[DFT-r2SCAN] LiPdBe2 [Fm-3m, no. 225]: incompressibility = 114 GPa
[r2SCAN+rVV10] Cr2Te2Se [R-3m, no. 166]: net spin moment = 0.0 μB/atom
[DFT-r2SCAN] Rh2MnGa [Fm-3m, no. 225]: mass per unit volume = 10.03 g/cm^3, energy relative to the most stable decomposition products = -35 meV/atom, density of states at the Fermi level = 0.32 per eV per atom
[r2SCAN+rVV10] Ga2SbAs [Pna21, no. 33]: ΔEf = -0.3 eV per atom
[DFT-r2SCAN] LiAg11Au4 (001) [I4/mmm, no. 139]: surface energy = 1.0 J/m2
[DFT-r2SCAN] Li2Ni9Si3O16 [Cm, no. 8]: mass per unit volume = 5.41 g/cm^3, energy relative to the most stable decomposition products = 33 meV/atom, cohesive energy Ec = 5.30 eV per atom
[DFT-r2SCAN] RhPTe [P213, no. 198]: net spin moment = 0.0 μB/atom
[isotropic Eliashberg theory in r2SCAN] MgCoB4 [Cmmm, no. 65], spin-orbit: if heavy: isotropic Migdal–Eliashberg critical temperature = 0.0 K